compound & symmetry & case & method & remark & result \\
\hline
BaSb2Al2O7 & R32 & - & hybrid DFT (HSE06) & - & average volume per atom 17.3 Å³/atom \\
CsKMg2Sb2 & P4mm & neutral Cu interstitial, 24-atom cell & MS2 & - & total spin moment ms of the cell 0.926 μB; maximum local spin moment 0.119 μB \\
Al₂Au₂Cu₃ & C2/m & - & PET-OMAD-S (machine-learned potential) & - & average volume per atom 13.9 Å³/atom \\
ClK₂N₂(010) surface & C2/m & 12.6 Å film & hybrid DFT (HSE06) & - & computed bandgap 0.00 eV \\
AuHf & P4/nmm & (001) surface, 6.3 Å film & DFT (r2SCAN) & - & workfunction 4.27 eV \\
Al₃CuGe₂Mg₃ & P31m & Bi on the Ge site, 1 in 6 & hybrid DFT (HSE06) & - & electronic density of states near the Fermi level (within about 0.4 eV) 0.238 states/eV per atom \\
AuGe₂Zr₂(100) surface & P4/mbm & 13.6 Å film & PET-OMat-S (machine-learned potential) & - & surface energy σ 1.38 J/m2 \\
Co₂Ti₁₃ & P1̄ & neutral Ti-on-Co antisite, 30-atom cell, Ti-rich & hybrid DFT (HSE06) & doubtful: it includes the strain energy of another functional's geometry & formation energy 1.47 eV \\
Hf₂La₂O₅Se₂(101) surface & I4/mmm & 12.0 Å film & N12 & - & electron affinity χ 2.39 eV \\
Co₄FeNi₄(001) surface & I4/mmm & 5.2 Å film & HISS & doubtful: the run may have ended in a false, metastable or unconverged electronic or spin state & net spin moment 1.69 μB per atom \\
MnFeCo2 & I-4m2 & neutral Mn vacancy, 32-atom cell & PBEsol+DMFT & - & largest local d moment surviving at long times in the paramagnet 1.610 μB; highest instantaneous on-site magnetic moment of the d electrons 2.558 μB \\
AsLaO₈ScV & I4̄m2 & - & DFT (LDA) & - & median photon energy hν for optical transitions 7.217 eV \\
ZrNb3CN3 & P3m1 & (11-20) surface, 4.6 Å film & DFT-PBEsol & - & electronic density of states near the Fermi level (within about 0.2 eV) 0.682 states/eV per atom \\
Ag₈In₃ & C2/m & - & DFT (LDA) & doubtful: it includes the strain energy of another functional's geometry & formation enthalpy -0.05 eV atom⁻¹ \\
Co₄IrRu₂(112̄0) surface & R3m & 6.5 Å film & DFT-PBEsol & - & net spin moment 0.90 μB per atom \\
Y6AsSb5 & C2/m & - & DFT (r2SCAN) & - & electronic density of states near the Fermi level (within about 0.4 eV) 0.120 states/eV per atom \\
C₄NbSi₂W & P3m1 & neutral missing Si atom (site 1 of 2), 32-atom cell & DFT (r2SCAN) & - & electronic density of states near the Fermi level (within about 0.4 eV) 0.385 states/eV per atom \\
Ga₂Si₂Sr(112̄0) surface & P3̄m1 & 8.4 Å film & sX-LDA & doubtful: the gap is so narrow that the bands may be crossed or inverted & computed bandgap 0.13 eV \\
MnAuAg & I4mm & (110) surface, 11.7 Å film & DFT-PBEsol & - & surface energy σ 1.24 J/m2 \\
LaNi2Ga5 & Immm & - & PET-OMat-S (machine-learned potential) & - & G_Hill 43.76 GPa; Young's modulus E in the Hill approximation 112.3 GPa; frequency of the highest optical mode at Γ in the computed cell 310.6 1/cm; Voigt-Reuss-Hill Poisson ratio ν_VRH 0.283; aggregate compressional wave velocity VP 4.463 km/s; transverse sound velocity vt of the polycrystalline aggregate 2.454 km/s \\
MnFe2Co8Ni & Cmm2 & (010) surface, 15.7 Å film & HSE12 & - & net spin moment 2.19 μB per atom \\
CoTa₂(100) surface & I4/mcm & 9.1 Å film & DFT-PBEsol & - & electronic density of states near the Fermi level (within about 0.2 eV) 1.064 states/eV per atom \\
NbFe4B2 & Cmmm & (100) surface, 8.4 Å film & DFT-PBEsol & - & mean nearest-neighbour (NN) spacing 2.047 angstrom; z_max − z_min of the slab's atomic positions 7.007 angstrom; shortest interatomic distance d_min 1.681 angstrom \\
CsNa2SbSe4 & I-42m & neutral Cs vacancy, 32-atom cell & AM05 & doubtful & total spin moment ms of the cell 0.373 μB; maximum local spin moment 0.053 μB \\